According to r2SCAN+rVV10, the point defect N_{S} in triclinic ordered GeSe0.75S0.25 (P-1) (an ordered alloy) has a nearest-neighbor N-Ge distance (charge state 0) of 1.87 Å and a magnitude of the N displacement from its lattice site for defect charge 0 of 0.44 Å.